crystal & system & functional & remark & average net atomic charge (Bader) per Si atom bonded to it before the recoil is applied [e] \\
\hline
hydrogen-terminated silicon (100)-(2×1) with singly capped dimer atoms and 1.7 × 10¹⁴ cm⁻² of chlorine in place of hydrogen & recoil ejection of Cl from the surface, primary knock-on atom Cl in the topmost position, 1 Cl–Si bond to the slab, directed along the normal toward vacuum, 1.18 nm² cell, 0 K & r²SCAN & Bader's method divides the host's own bonds unreliably & 0.62 \\